First-principles data

Q: What does LDA give for CaAgZn4 (F-43m)?
A: The density of electronic states g(E) within roughly 0.4 eV on either side of the Fermi level is 0.402 states/eV per atom.